polar o-phase (Pca21) ZrO2 containing uncompensated O vacancies at a site concentration of 1.56%, clamped to the polar phase's (111) plane at +2% biaxial strain, in its own lowest orientation, Zr32O63 cell
functional: r²SCAN+rVV10
average Bader charge per Zr atom: 2.65 e
average Bader charge per O atom: -1.35 e